Computed values

At the r2SCAN+U+rVV10 level, GeKMnO4 (Pnma) shows a volume per atom of 12.3 Å3/atom.
At the DFT (r2SCAN) level, Zr2Ti2O7 (P-1) shows a volume per atom of 11.6 Å3/atom.
According to DFT (r2SCAN), NbOs2Zr (Fm-3m) has a volume per atom of 16.7 Å3/atom.
At the r2SCAN+rVV10 level, KTaS3 (P21/m) shows a volume per atom of 26.1 Å3/atom.
According to hybrid DFT (HSE06), AgInI2 (I4/mcm) has a volume per atom of 34.4 Å3/atom.
According to DFT (PBE), Ir7Sb6Yb4 (Im-3m) has a volume per atom of 19.9 Å3/atom.
According to DFT (r2SCAN), CuPd2Zn (Fm-3m) (non-spin-polarized) has a volume per atom of 13.5 Å3/atom.
At the DFT (PBE) level, Cs2NaBi (Cmcm) shows a volume per atom of 52.0 Å3/atom.
At the DFT (r2SCAN) level, Co4MnSc3 (Im-3m) shows a volume per atom of 14.3 Å3/atom.
At the DFT (r2SCAN) level, F2Nb3O4Rb (C2) shows a volume per atom of 16.1 Å3/atom.
At the DFT (r2SCAN) level, LaYW2C3 (Cm) shows a volume per atom of 15.9 Å3/atom.
At the DFT (r2SCAN) level, C3Nb2Ti (P-3m1) shows a volume per atom of 10.9 Å3/atom.
At the r2SCAN+U level, Li4Cr3F12 (C2) shows a volume per atom of 10.2 Å3/atom.
According to DFT (r2SCAN), CuMn3NaSe4 (Pmn21) has a volume per atom of 23.8 Å3/atom.
According to DFT (PBE), Ca3Co2MgNi6 (Pm) has a volume per atom of 15.1 Å3/atom.
At the DFT (PBE) level, LaMg2Si2 (P4/mmm) shows a volume per atom of 21.7 Å3/atom.